Calculated properties

DFT-r2SCAN predicts that an In atom (bonded to 5 O; 3.73 Å from the defect) at an O vacancy holding two H (charge +2; as one H on metal and a hydroxyl; the missing O was bonded to 3 In; nearest metals In at 1.8 Å, In at 2.3 Å, In at 2.3 Å, In at 3.2 Å and In at 3.6 Å) in amorphous In-Ga-Zn-O (In:Ga:Zn = 10:1:1) (remark: such values missed their lab check, which had only other elements; a learned potential made the glass) has a ¹¹⁵In quadrupolar coupling constant C_Q of 330 MHz and an EFG asymmetry parameter η of 0.33.
HSE06 on r2SCAN geometries predicts that an In atom (bonded to 5 O; to 6 O without the defect; 2.47 Å from the defect) at an O vacancy holding one H (charge -1; as H on metal; the missing O was bonded to 3 In and 1 Zn; nearest metals Zn at 1.7 Å, In at 2.1 Å, In at 2.4 Å, In at 2.5 Å and In at 3.5 Å) in amorphous In-Ga-Zn-O (In:Ga:Zn = 3:1:2) (remark: such values missed their lab check, which had only other elements; a learned potential made the glass; it may ionize in a larger cell; metals trap two of the electrons, and in HSE06 such forms are almost never as stable as charge +1) has a ¹¹⁵In quadrupolar coupling constant C_Q of -97 MHz.
HSE06 on r2SCAN geometries gives an In atom (bonded to 6 O; 2.66 Å from the defect) at interstitial H (charge +1; as a hydroxyl; nearest metals Ga at 2.4 Å, In at 2.7 Å, Ga at 2.8 Å, In at 2.8 Å and In at 2.8 Å) in amorphous In-Ga-Zn-O (In:Ga:Zn = 4:2:3) (remark: such values missed their lab check, which had only other elements; a learned potential made the glass) a ¹¹⁵In quadrupolar coupling constant C_Q of -153 MHz.
DFT-r2SCAN gives an In atom (neighbours O at 2.10, 2.12, 2.16, 2.19 and 2.35 Å; nearest metal Ga at 2.87 Å; 3.74 Å from the defect) at an O vacancy (charge +2; the missing O was bonded to 2 Ga and 1 Zn; nearest metals Ga at 1.8 Å, Zn at 2.0 Å, Ga at 2.7 Å, Zn at 3.0 Å and Zn at 3.5 Å) in amorphous In-Ga-Zn-O (In:Ga:Zn = 1:3:6) (remark: such values missed their lab check, which had only other elements; a learned potential made the glass; includes a lasting rearrangement of the glass) a ¹¹⁵In quadrupolar coupling constant C_Q of -125 MHz and an EFG asymmetry parameter η of 0.67.